DFT results

Within RPBE//rev-vdW-DF2, MoCp(CO)2(NO) adsorbed on Mo(321) precovered with 6.6 CO per nm² (1.67 nm² cell) (remark: the same calculation in rev-vdW-DF2 missed its lab check on clean surfaces; it may split as it lands) is found to have a coverage-induced change in adsorption energy from the clean surface (positive if weaker) of 1.77 eV. RhCl(CO)2 adsorbed on Si-terminated MnP-type RhSi(011) (axes b < a < c) precovered with 7.6 CH3 per nm² (1.58 nm² cell) was studied in r²SCAN+rVV10//rev-vdW-DF2 (remark: the same calculation in rev-vdW-DF2 missed its lab check on clean surfaces; the surface itself rearranges; the layer rearranges into a higher form than its reference, and a lower one may exist; it may split as it lands; the search may have missed a lower arrangement of the layer), where its coverage-induced change in adsorption energy from the clean surface (positive if weaker) equals 1.68 eV. SiCl4 adsorbed on Si-terminated CoSi2(111) precovered with 2.7 Me-amd per nm² (1.49 nm² cell, Me-amd: N,N'-dimethylacetamidinate) was studied in rev-vdW-DF2 (remark: this method missed its lab check on clean surfaces; the layer has a lower arrangement that the search missed; the clean surface's cell may differ in width), where its coverage-induced change in adsorption energy from the clean surface (positive if weaker) equals -0.37 eV. Within RPBE//rev-vdW-DF2, Rh(CH2CHCH2)3 adsorbed on Rh(211) already carrying 11.2 H adatoms per square nanometre (1.78 nm² cell) (remark: the same calculation in rev-vdW-DF2 missed its lab check on clean surfaces; an adsorbed state may be short-lived; it may split as it lands) is found to have a coverage-induced change in adsorption energy from the clean surface (positive if weaker) of 1.95 eV.